First-principles data

Sn2Si4C5Ge (Pmm2), at 15 GPa; r2SCAN+SOC; theoretical energy gap 0.00 eV